{"formula": "Ti-Ir compound TiIr5", "sg": "F-43m, cubic", "xc": "DFT (PBEsol)", "volume per atom [Å³ per atom]": 15.3}
{"formula": "ReWS4 (rhenium tungsten sulfide)", "sg": "R3m, rhombohedral", "xc": "OFR2", "remark": "doubtful: the average over energy may be far from the value at the Fermi level itself, and can even change the other way", "near-Fermi-level density of states (DOS, window half-width ≈ 0.2 eV) [states/eV per atom]": 0.681}
{"formula": "C2H6Cl2SO", "sg": "P21, monoclinic", "case": "at a pressure of 6 GPa", "xc": "MGGAC", "theoretical minimum direct energy gap [eV]": 3.060}
{"formula": "C42H24N16O2", "sg": "P-1", "xc": "HSE06+D3(BJ)", "remark": "doubtful: the cell isn't fully relaxed", "theoretical electronic band gap [eV]": 0.13}
{"formula": "Mn2IrCo2CuAl2", "sg": "I222, orthorhombic", "xc": "vdW-DF2", "remark": "doubtful: it includes the strain energy of another functional's geometry", "formation energy [eV/atom]": -0.29}
{"formula": "Cs2NaVI6 (cesium sodium vanadium iodide)", "sg": "P-3m1, trigonal", "xc": "DFT (r2SCAN)", "maximum site-projected spin moment [Bohr magnetons]": 2.048}
{"formula": "Au-Pb compound Au2Pb", "sg": "Fd-3m, cubic", "case": "ε_biax = -1% in the (001) plane", "xc": "DFT (r2SCAN)", "remark": "without LO-TO splitting", "highest phonon wavenumber at q = 0 (without LO–TO splitting) [cm-1]": 178}
{"formula": "Ir3P2 (iridium phosphide)", "sg": "P-4m2, tetragonal", "xc": "PET-OMat-S (machine-learned potential)", "volume per atom [Å³ per atom]": 14.7}
{"formula": "CrMnSe4 (chromium manganese selenide)", "sg": "C2/m, monoclinic", "xc": "rev-vdW-DF2", "near-Fermi-level density of states (DOS, window half-width ≈ 0.2 eV) [states/eV per atom]": 0.405, "near-EF spin polarization [%]": 51.48, "maximum site-projected spin moment [Bohr magnetons]": 2.943}
{"formula": "Al3PAs2", "sg": "I-4m2, tetragonal", "xc": "GW (G0W0@r²SCAN)", "theoretical electronic band gap [eV]": 2.28}
{"formula": "SrPb3Ti4O12 (strontium lead titanium oxide)", "sg": "Amm2, orthorhombic", "xc": "DFT (r2SCAN)", "formation energy [eV/atom]": -2.81}
{"formula": "Sc4PdCu2Ga", "sg": "R-3m", "case": "-0.5% biaxial strain in the (11-20) plane", "xc": "PET-OMAD-S (machine-learned potential)", "volume per atom [Å³ per atom]": 17.1}
{"formula": "Mo-Pt-Ga compound MoPtGa", "sg": "Cmmm, orthorhombic", "case": "under uniaxial strain of +1% in the [100] direction", "xc": "hybrid DFT (HSE06)", "remark": "doubtful: it relaxed to a cell whose proportions differ from the given one's by over 8%", "theoretical electronic band gap [eV]": 0.00}
{"formula": "HfSe3 (hafnium selenide)", "sg": "P21/m, monoclinic", "case": "under uniaxial strain of +2% in the [100] direction", "xc": "rev-vdW-DF2", "total energy per atom referenced to zero strain [meV atom⁻¹]": 2.586, "longitudinal stress in uniaxial tension (+) or compression (−) [GPa]": 1.805}
{"formula": "layered perovskite Sr2Nb2O7", "sg": "Cmc21, orthorhombic", "xc": "DFT (PBEsol)", "effective mass of electrons [m₀]": 0.89}
{"formula": "Ag-In-Sn compound Ag6InSn", "sg": "P-6m2, hexagonal", "xc": "DFT (r2SCAN)", "cell parameter a [angstrom]": 5.973, "c [angstrom]": 4.818, "mass density [g/cm³]": 9.825, "nearest-neighbor distance averaged over all atoms [angstrom]": 2.945}